r²SCAN+rVV10 gives the ligand transfer F* + B(NMe2)3 → NMe2* + BF(NMe2)2, which hands NMe2 to a top Li atom (originally bonded to 5 F) on LiF (100) (in-plane supercell area: 1.18 nm2) (remark: not checked against measurements) a pre-reaction adsorption energy, negative for a bound state of -0.55 eV and a ΔE<sub>r</sub> between separated reactants and separated products, surface in its lowest-lying structure found of 2.28 eV.